We ran r²SCAN on SrPt(PO4)2 [No. 12] and found that its electrons per atom (filled shells, Pt 5d) is 7.6, its band centre from the valence band top (filled shells, Pt 5d) is -3.87 eV, its electrons per atom (filled shells, P 3p) is 1.1, its band centre from the valence band top (filled shells, P 3p) is -5.84 eV, its electrons per atom (filled shells, O 2p) is 5.0 and its band centre from the valence band top (filled shells, O 2p) is -3.77 eV.

When La3Cu2In3 [No. 12] is calculated with r²SCAN, the electrons per atom (filled shells, La 5d) is 2.2, the band centre from the Fermi level (filled shells, La 5d) is -1.83 eV, the electrons per atom (filled shells, La 4f) is 0.1, the band centre from the Fermi level (filled shells, La 4f) is -1.35 eV, the electrons per atom (filled shells, Cu 3d) is 9.7 and the band centre from the Fermi level (filled shells, Cu 3d) is -3.25 eV.